Simulation summary

B3LYP-D4/C-PCM with no outer waters run on [Ta(C3H2O4)(OH)3(H2O)] in water, distorted octahedral, singlet, ligand bound by 2 carboxyl O; ligand, in any protonation state: malonate finished: shortest bond length from Ta to the ligand's carboxyl O = 2.039 Å, longest bond length from Ta to the ligand's carboxyl O = 2.050 Å, shortest bond length from Ta to hydroxide = 1.905 Å, longest bond length from Ta to hydroxide = 1.910 Å, bond length from Ta to water = 2.288 Å